Simulation summary

With r²SCAN, we obtain for scandium rhenium iridium nitride (Sc₉Re₁₂Ir₈N₆) [P312] a magnetization M of 0.00 μB/atom. Calculations on nickel aluminum telluride (Ni₅AlTe₂) [I4/mmm] with r2SCAN+rVV10 (remark: the magnetic order is undecided) yield a magnetization M of 0.00 μB/atom. With r2SCAN+rVV10, we obtain for silver cadmium gallium telluride (AgCdGa₆Te₁₀) [C2] a magnetization M of 0.00 μB/atom. With r2SCAN+rVV10, we obtain for CaGa₂Si₂As₂ [P-3m1] a magnetization M of 0.00 μB/atom. Calculations on lithium manganese fluoride (LiMnF₃) [Pnma] with r2SCAN+U yield a magnetization M of 0.00 μB/atom. With LDA, we obtain for cadmium tetraiodomercurate [I-4] a magnetization M of 0.00 μB/atom. Calculations on BePtO3 [R-3c] with HSE06 yield a magnetization M of 0.00 μB/atom. Calculations on potassium bismuth indium sulfide (K₃Bi₂InS₆) [C2/m] with r2SCAN+rVV10 yield a magnetization M of 0.00 μB/atom.